Simulation summary

1. Pu2Cl3F (space group No. 12): r2SCAN+U zz component of the F electric-field-gradient tensor in its principal axis system 1.33 ×10²¹ V/m², EFG asymmetry parameter η at the F site 0.87
2. NaCuPuS3 (space group No. 63): r2SCAN meta-GGA zz component of the Na electric-field-gradient tensor in its principal axis system 0.27 ×10²¹ V/m², EFG asymmetry parameter η at the Na site 0.99, absolute value of the nuclear quadrupole coupling constant of sodium 0.682 MHz, highest NQR transition frequency for Na 0.393 MHz, zz component of the Cu electric-field-gradient tensor in its principal axis system -0.61 ×10²¹ V/m², EFG asymmetry parameter η at the Cu site 0.76
3. Cu2AuIn4 (space group R-3m): r2SCAN meta-GGA zz component of the Cu electric-field-gradient tensor in its principal axis system -2.58 ×10²¹ V/m², EFG asymmetry parameter η at the Cu site 0.00, absolute value of the nuclear quadrupole coupling constant of copper 13.7 MHz, highest NQR transition frequency for Cu 6.87 MHz
4. Sr2AgZn (space group No. 38): r2SCAN meta-GGA zz component of the Ag electric-field-gradient tensor in its principal axis system 6.23 ×10²¹ V/m², EFG asymmetry parameter η at the Ag site 0.93, zz component of the Zn electric-field-gradient tensor in its principal axis system 2.82 ×10²¹ V/m², EFG asymmetry parameter η at the Zn site 0.57, absolute value of the nuclear quadrupole coupling constant of zinc 8.32 MHz, highest NQR transition frequency for Zn 2.36 MHz